HSE gives KNaCaSnO4 (I-4) a volume of 17.3 Å3/atom. HSE gives Mg12Zn3NbTe16 (I-42m) a calculated energy band gap of 1.06 eV. r²SCAN predicts that NaLa2CoO6 (P21/c) has a bulk modulus of 111 GPa. r²SCAN predicts that Ba2SF2 (P-3m1) has a bulk modulus of 52 GPa. r²SCAN gives Ti3Ir2AlB4 (P63/mmc) a bulk modulus of 238 GPa. r²SCAN predicts that K2Sn3O7 (Pnma) has an E_f of -1.89 eV atom⁻¹. r²SCAN predicts that LiCr2N3 (P-3m1) (remark: the magnetic order is undecided) has a total magnetic moment per atom of 0.00 Bohr magnetons per atom. r²SCAN gives Mg2Ir2Zn (Immm) a bulk modulus of 124 GPa.